An O atom (neighbours In at 2.09 Å (which has 5 O), In at 2.14 Å (5 O), In at 2.22 Å (5 O), In at 2.32 Å (5 O); 2.66 Å from the defect) at an O vacancy (charge +2; the missing O was bonded to 3 In; nearest metals In at 2.3 Å, In at 2.5 Å, In at 2.7 Å, Ga at 3.2 Å and Ga at 3.6 Å) in amorphous InGaZnO4 of low density (4.75 g/cm³) was studied in r2SCAN with half a core hole (remark: such values missed their lab check; a learned potential made the glass), where its O K-edge NEXAFS onset shift referenced to the same atom without the defect equals -0.08 eV and its change in oxygen K-edge X-ray absorption centroid energy from that of the same atom without the defect equals -0.38 eV.